Formula & Space group & System & Functional & Remark & Result \\
\hline
(111)-oriented bixbyite Y$_{2}$O$_{3}$ with a hydroxylated surface (bridging OH: 3.1 nm⁻²) & - & band of the O-H stretch of OH bonded to three Y (one mode per cell) at the reacting site before the step O-H* + SiMe3(NMe2) → O-SiMe3* + HNMe2, 1.9 nm² cell & r2SCAN+rVV10 & - & average length of the stretching bonds 0.961 Å; bond-parallel Cartesian force constant k$_{∥}$ between the two bonded atoms 50.1 eV/Å² \\
clean Al(111) & - & ordered monolayer of the phosphonic acid C6H7O3P (R-PO(OH)2 → RPO3* + H2, R = phenyl), 4.15 molecules per nm², 2 per cell & r2SCAN+rVV10 on rev-vdW-DF2 geometries & this kind of calculation missed its lab check; such changes were mostly too negative; a thicker slab binds a little more weakly & coating-induced work function change -1.37 eV \\
amorphous In-Zn oxide (In:Zn = 1:2) & - & O atom (bonded to 2 In and 2 Zn; 3.10 Å from the defect) at an O vacancy (charge +2; the missing O was bonded to 2 In and 2 Zn; nearest metals Zn at 2.1 Å, Zn at 2.3 Å, In at 2.4 Å, In at 2.4 Å and Zn at 2.8 Å) & HSE06 on r2SCAN geometries & such values missed their lab check; a learned potential made the glass; includes a lasting rearrangement of the glass & ¹⁷O quadrupole coupling C_Q (eQV_zz/h) -3.64 MHz \\
W at the Mo/β-Si$_{3}$N$_{4}$ coincidence phase boundary, (110) plane of Mo against (0001) plane of β-Si$_{3}$N$_{4}$ & - & one solute atom per 1.05 nm², matched at 15:2 surface cells, rotated by 19.5°, Si3N4 strained by 3.6% and 1.5% & RPBE & the same calculation in r2SCAN missed its lab check; an idealized interface, with no sites tried inside the Si3N4; the fracture surfaces are metastable; the parted face has a broken bond, near which the guest sits; includes a transfer of charge that parted faces wouldn't have & Rice-Wang embrittlement energy per solute atom, signed negative for embrittlers and positive for cohesion enhancers, solute ending up on the Si$_{3}$N$_{4}$ fracture surface 0.52 eV \\
tantalum monocarbide & Fm-3m & in shear on (110) along [1-10], other stresses relaxed & RPBE & - & true (Cauchy) shear stress when sheared by 1.4% 4.25 GPa; true (Cauchy) shear stress when sheared by 3.5% 10.1 GPa; true (Cauchy) shear stress when sheared by 7% 18.8 GPa \\
tantalum mononitride & P-62m & Cr solute, rich limits set by the pure elements or spontaneous vacancies, ignoring other compounds & PBEsol on r2SCAN geometries & not checked against measurements; may not be converged with the cell's size; this route is in doubt & equilibrium E$_{a}$ for interstitial diffusion from the ground-state site, Ta-rich 6.78 eV; equilibrium E$_{a}$ for interstitial diffusion from the ground-state site, N-rich 9.47 eV \\
ZnTe & F-43m & P on Te's site, charge -1, no free-carrier scattering, 1e20 defects/cm³ & HSE06 (partly with r2SCAN force constants) + T-matrix and Boltzmann transport & the same calculation in r2SCAN missed its lab check on dopants that give free carriers & average defect scattering rate of 0.5 THz phonons from mass contrast alone 0.049 ns⁻¹; average defect scattering rate of 1 THz phonons from mass contrast alone 0.90 ns⁻¹; average defect scattering rate of 1.5 THz phonons from mass contrast alone 6.9 ns⁻¹; average defect scattering rate of 2 THz phonons from mass contrast alone 25 ns⁻¹ \\
Cl loss from adsorbed Al(CH$_{3}$)$_{2}$Cl to give Al(CH$_{3}$)$_{2}$* and Cl* on the Al/Sc termination of Al$_{3}$Sc(111) after preadsorption of 4.3 N(CH$_{3}$)$_{2}$/nm² & - & 1.16 nm² cell & optB88-vdW//rev-vdW-DF2 & the same calculation in rev-vdW-DF2 missed its lab check on clean surfaces' barriers; the barrier may be far too high, as the path may not begin at the reactant's lowest pose; the surface itself rearranges; the layer rearranges into a higher form than its reference, and a lower one may exist; a lower path, on which other bonds change too, may exist; any barrier to entering the layer is left out & apparent activation energy relative to the gas-phase reactant -0.03 eV \\
bilayer of a-HfO$_{2}$ on top of a-SiO$_{2}$ & - & Hf atom (bonded to 5 O at 1.99 to 2.15 Å; 4.9 Å from the defect's centre; 0.8 Å into the amorphous HfO2 from the interface) at interstitial O (charge 0; 0.3 Å into the amorphous HfO2 from the interface) in a stack & r2SCAN ΔSCF on HSE06 geometries & atoms' shifts narrowly missed their lab check; one small model of the interface; a lower structure may be missing; the frozen core made Hf's shifts 21% too large in test molecules & E$_{B}$(Hf 4f, with defect) − E$_{B}$(Hf 4f, same atom without defect) 0.00 eV \\
clean bixbyite In$_{2}$O$_{3}$(111) & - & reaction In(Me2amd)* + H(Me2amd)(g) → In(Me2amd)2* + H* (on O) (Me2amd = N,N'-dimethylacetamidinate) at a top In atom (originally bonded to 5 O), 1.78 nm² cell & r2SCAN+rVV10 & not checked against measurements; a state may be metastable & reaction energy of the ligand uptake step -0.24 eV \\
hexagonal lanthana & - & (Ge$_\text{La}$ + O$_\text{i}$) complex, in its lowest form at each charge & r2SCAN & not checked against measurements & relaxation volume at charge -1, Fermi level at the top of the valence band 7.3 Å3; relaxation volume ΔV$_{rel}$ of the -1 charge state, Fermi energy at the conduction band edge 7.0 Å3; strain derivative of the defect formation energy, dE_f/dε, for biaxial tension in the (001) plane, q = -1, E$_{F}$ at the VBM 89 meV/%; strain sensitivity of the defect formation energy under [100] uniaxial tensile stress, signed minimum over orientations (q = -1, Fermi level at VBM) 10 meV/%; max. dE_f/dε over orientations (uniaxial stress ∥ [100], tensile ε > 0, q = -1, E$_{F}$ = E$_{VBM}$) 21 meV/% \\
clean (10-10) surface of GaN & - & surface Ga atom (bonded to 3 N, and to C of the adsorbate; level with the adsorbate-free surface's top heavy atom; one of 2 alike) beside intact adsorbed MgCp2, coverage 1.01 per nm² & r2SCAN ΔSCF on r2SCAN+rVV10 geometries & its lab check passed, but had no case like this; partly dissociated, with a bond stretched by over 18% & ΔBE(Ga 2p3/2) vs. the substrate peak 0.16 eV; initial-state term of ΔE$_{B}$(Ga 2p3/2) relative to the substrate line 0.24 eV; core-hole screening contribution to the Ga 2p3/2 BE shift relative to the substrate signal -0.08 eV \\